C13H15NO3 (space group Cc) by r2SCAN+rVV10 => m*_h,∥c 15 m0